Simulation summary

crystal	space group	system	experiment	method	result
TiPtS2Se2	P-3m1	-	-	rev-vdW-DF2	electronic DOS in a window of about ±0.4 eV centered on the Fermi energy 0.323 states/eV per atom
LiTiSe$_2$	No. 164	at 4 GPa	LiTiSe2 (P-3m1) at ambient pressure: a = 3.644, c = 6.48 Å	PBEsol	lattice parameter a 3.502 Å; unit-cell edge length c 6.285 Å; D$_{calc}$ 5.292 g/cc; average nearest-neighbor distance ⟨d$_{NN}$⟩ 2.554 Å; ⟨d⟩ from the Ti site to its 8 NNs 2.696 Å